Crystal & Space group & Case & Functional & Remark & Result \\
\hline
Ru3PtGeSi3 & - & (110) film, about 11 Å thick, with Ga for the outermost Si & DFT-r2SCAN & - & work function 4.75 eV \\
TaRh (100) & Pmma & thickness t = 13.6 Å & DFT-r2SCAN & - & density of states within about 0.2 eV of the Fermi level 0.621 states/eV per atom \\
Cd2Hg3S3Se2 & Imm2 & neutral mercury vacancy (V_Hg) (site 3 of 3), 30-atom supercell & DFT-r2SCAN & - & mean outward shift of the defect site's first shell of neighbours -0.183 Å; largest shift of a host atom 0.250 Å \\
La2NTe & P4/nmm & - & optB86b-vdW & - & density of states within about 0.2 eV of the Fermi level 0.498 states/eV per atom \\
Mn2Co4Au2N & I4/mmm & - & SevenNet-l3i5 (machine-learned potential) & - & elastic constant C44 49.28 GPa; highest zone-centre vibration of the computed cell 709.0 cm⁻¹; Poisson's ratio (Hill average) 0.392; longitudinal speed of sound in a polycrystal 4.024 km/s; transverse speed of sound in a polycrystal 1.694 km/s; elastic Debye temperature 245.9 K \\
barytocalcite BaCaC2O6 (010) & - & thickness t = 10.4 Å & BEEF-vdW & - & theoretical smallest direct gap 3.703 eV \\
HfSeTe & C2/m & free-standing 2D crystal, 3 monolayers & HSE06+D3(BJ) & doubtful: this k-mesh is coarse for a metal & electron affinity 4.79 eV \\
FePb2C6N6 & P-3 & free-standing 2D crystal, 1 layer thick & rVV10 & - & electron affinity 1.32 eV \\
Mg8Hf3ZrPb4 & I4/mmm & - & DFT-HSE06 & - & volume 21.8 Å³ per atom \\
Ir2Si & Pnma & Sn substituting for Si, 1 in 8 & DFT-r2SCAN & - & lattice constant a 5.324 Å; lattice constant b 4.017 Å; lattice constant c 7.743 Å; mean distance from the doped site to its 7 nearest neighbours 2.612 Å; change in volume per atom 2.627 % \\
HfZr2MoC4 & R3m & - & MACE-MPA-0 (machine-learned potential) & - & lowest optical phonon at the zone centre (negative if imaginary) 74.74 cm⁻¹ \\
Sc2Ru3In & Cmmm & (100) surface, 4.4 Å film & DFT-PBEsol & - & surface energy 1.94 J/m² \\
Pd8ZnIn2 (110) & C2/m & thickness t = 11.7 Å & WC & - & density of states within about 0.2 eV of the Fermi level 0.425 states/eV per atom \\
AuSnBi2 & Pmmn & (100) surface, 5.9 Å film & DFT-PBEsol & - & surface energy 0.50 J/m² \\
TaPd5Zn4 & P4/mmm & (110) surface, 8.0 Å film & DFT-HSE06 & - & density of states within about 0.2 eV of the Fermi level 0.373 states/eV per atom \\
CuCd2GaS4 & Cm & - & r2SCAN+D3(BJ)-ATM & - & volume 21.6 Å³ per atom \\
PdPtAs4 (001) & P21/c & thickness t = 6.0 Å & DFT-PBEsol & - & ionization potential 5.01 eV \\
MgYSc2Zn4 (10-10) & R-3m & thickness t = 5.4 Å & DFT-PBEsol & - & work function 3.46 eV \\
Ir2CoNi & I4/mmm & - & PBEsol+DMFT & - & largest lasting moment of a d shell in the paramagnet 0.502 μB; largest instantaneous moment of a d shell 1.566 μB \\
Ti2Nb2CN3 (010) & C2/m & thickness t = 7.6 Å & DFT-PBEsol & - & density of states within about 0.2 eV of the Fermi level 0.484 states/eV per atom \\
Pb4Sn2S3Se3 & P1 & Ge substituting for Pb (site 4 of 4), 1 in 8 & DFT-HSE06 & - & theoretical widest gap near the Fermi level 0.426 eV; theoretical gap between filled and empty levels 0.426 eV \\
Ir5Rh (110) & Amm2 & thickness t = 6.9 Å & DFT-r2SCAN & doubtful: it includes the strain energy of another functional's geometry & surface energy 2.71 J/m² \\
HfZr2S6 & P-31m & - & r2SCAN+D3(BJ) & - & elastic constant C44 10.25 GPa; Poisson's ratio (Hill average) 0.221 \\
PbSnSSe & P2/m & neutral selenium vacancy (V_Se), relative to the pure elements, supercell of 32 atoms & r2SCAN+SOC & doubtful: it includes the strain energy of another functional's geometry & formation energy 1.49 eV \\
PdPt2Al & P4/mmm & - & MACE-MPA-0 (machine-learned potential) & - & volume 15.1 Å³ per atom \\
NbV6Mo2 (100) & C2/m & thickness t = 9.1 Å & DFT-HSE06 & - & density of states within about 0.2 eV of the Fermi level 0.781 states/eV per atom \\
MnFe2Ni3 (110) & Amm2 & thickness t = 3.7 Å & DFT-HSE06 & - & net magnetic moment 2.16 μB per atom \\
PbCdSn2Se4 & P-1 & neutral Se vacancy (next to 1 Cd, 2 Pb and 3 Sn), 32-atom cell, from the pure elements & GAM & doubtful: it includes the strain energy of another functional's geometry & formation energy 1.16 eV \\
CoPdNi3 & Imm2 & - & DFT-PBEsol & - & density of states within about 0.4 eV of the Fermi level 1.344 states/eV per atom; spin polarisation near the Fermi level -66.58 %; largest spin moment on one atom 1.802 μB \\
Pd2Si & P31m & bismuth substitutional on palladium (Bi_Pd) (4-fold site), 1/18 substitution & DFT-r2SCAN & - & density of states within about 0.4 eV of the Fermi level 0.259 states/eV per atom \\
ScIrGa2 (110) & Cmcm & thickness t = 3.8 Å & PET-MAD-S 1.6 (machine-learned potential) & - & surface energy 1.81 J/m² \\
RhSnTe & P21/c & - & DFT-r2SCAN & - & volume 22.6 Å³ per atom \\